First-principles data

Rh2SeSBr2 [Cm] | r2SCAN+rVV10 | electron mass (along c) 0.24 m_e | electron mass (along b) 0.83 m_e | electron mass (normal to the bc plane) 1.4 m_e
La(H2PO2)3·H2O [P-1] | r2SCAN+rVV10 | electron mass (at 11° from the normal to the ab plane) 4.0 m_e | electron mass (at 20° from [110]) 6.2 m_e | electron mass (at 17° from a) 9.0 m_e
Sc3NpS6 [P21/m] | r²SCAN | electron mass (along b) 0.35 m_e | electron mass (at 5° from the normal to the ab plane) 1.4 m_e | electron mass (at 5° from a) 3.4 m_e
LiBeN2H5F4 (lithium hydrazinium fluoroberyllate) [Pna21] | r²SCAN | electron mass (along c) 0.69 m_e | electron mass (along a) 0.98 m_e | electron mass (along b) 3.0 m_e
La3Al2MoO9 [P-3m1] | r2SCAN+U | electron mass (in the ab plane) 0.66 m_e | electron mass (along c) 0.64 m_e
Pr2O2S (praseodymium oxysulfide) [P-3m1] | r²SCAN | electron mass (in the ab plane) 0.61 m_e | electron mass (along c) 0.85 m_e
K3Na2TcO6 [C2/m] | r²SCAN | electron mass (at 8° from the normal to the bc plane) 1.5 m_e | electron mass (along b) 1.7 m_e | electron mass (at 8° from c) 2.6 m_e
Li2CaCeS4 [P2/m] | r²SCAN | electron mass (along b) 9.6 m_e
Rb2(O2)Br2 [P-3m1] | r2SCAN+rVV10 | electron mass (in the ab plane) 23 m_e
Ca2YTaN4 [P2/m] | r²SCAN | electron mass (along b) 0.19 m_e | electron mass (along [101]) 0.24 m_e | electron mass (at 2° from [10−1]) 1.5 m_e
Nb2VO6 [P42/mnm] | r2SCAN+U | electron mass (in the ab plane) 6.7 m_e | electron mass (along c) 1.0 m_e
Ca4Al6CrO16 [I-4] | r²SCAN | electron mass (in the ab plane) 19 m_e | electron mass (along c) 18 m_e
Tl3La2YS6 [C2/m] | r2SCAN+rVV10 | electron mass (at 6° from the normal to the bc plane) 0.77 m_e | electron mass (along b) 1.3 m_e | electron mass (at 6° from c) 1.9 m_e
Tl3TeCl [C2/m] | r2SCAN+rVV10 | electron mass (at 10° from the normal to the bc plane) 0.27 m_e | electron mass (along b) 0.40 m_e | electron mass (at 10° from c) 0.44 m_e
RbCd2ScBr8 [C2/m] | r2SCAN+rVV10 | electron mass (along b) 0.77 m_e | electron mass (along a) 1.2 m_e | electron mass (normal to the ab plane) 14 m_e
Mn7(PO4)6 [P-1] | r2SCAN+U | electron mass (at 4° from a) 0.94 m_e | electron mass (at 17° from the normal to the ab plane) 3.3 m_e | electron mass (at 2° from the normal to the ac plane) 38 m_e
MoSbOF9 [P21/c] | r2SCAN+rVV10 | electron mass (along c) 32 m_e | electron mass (along b) 35 m_e
CuGa2GeO6 [P1] | r²SCAN | electron mass (at 9° from [110]) 2.1 m_e | electron mass (at 17° from [10−1]) 4.3 m_e | electron mass (at 23° from the normal to the ac plane) 30 m_e
Hf3O3N2 [Cm] | r²SCAN | electron mass (along b) 0.58 m_e | electron mass (at 13° from a) 1.8 m_e | electron mass (at 13° from the normal to the ab plane) 8.5 m_e
NaInZrBr6 [P-31c] | r2SCAN+rVV10 | electron mass (in the ab plane) 1.4 m_e | electron mass (along c) 1.1 m_e
Ga2(HPO3)3·4H2O [P21] | r²SCAN | electron mass (along b) 0.81 m_e | electron mass (at 4° from a) 0.95 m_e | electron mass (at 4° from the normal to the ab plane) 5.2 m_e
C8H14O5 [P21] | r2SCAN+rVV10 | electron mass (at 5° from [10−1]) 1.0 m_e | electron mass (along b) 2.5 m_e | electron mass (at 25° from [101]) 4.7 m_e
ZrP2S6 [P42/m] | r²SCAN | electron mass (in the ab plane) 0.90 m_e | electron mass (along c) 0.96 m_e
YWN3 [C2/c] | r²SCAN | electron mass (at 22° from c) 1.2 m_e | electron mass (along b) 1.7 m_e | electron mass (at 22° from the normal to the bc plane) 4.0 m_e
HoPS [Pnma] | r²SCAN | electron mass (along a) 0.12 m_e | electron mass (along b) 0.52 m_e | electron mass (along c) 23 m_e
Mn2(HPO3)F2 [Pnma] | r2SCAN+U | electron mass (along a) 1.0 m_e | electron mass (along b) 1.1 m_e | electron mass (along c) 3.2 m_e
C32H28N2S4 [P-1] | r2SCAN+rVV10 | electron mass (at 4° from b) 4.7 m_e | electron mass (at 13° from the normal to the bc plane) 27 m_e
CeRh2O5 [Pnma] | r²SCAN | electron mass (along a) 13 m_e | electron mass (along c) 47 m_e
Na2GeOsO6 [P1] | r²SCAN | electron mass (at 16° from the normal to the ac plane) 1.9 m_e | electron mass (at 7° from a) 6.8 m_e
Rb2K3NaCl6 [C2/m] | r2SCAN+rVV10 | electron mass (at 13° from the normal to the ab plane) 0.44 m_e | electron mass (across that direction) 0.45 m_e
Na2PdF4 [P21/c] | r²SCAN | electron mass (along b) 5.9 m_e
Ba2PuO2(AsO4)2 [C2/m] | r²SCAN | electron mass (along b) 3.3 m_e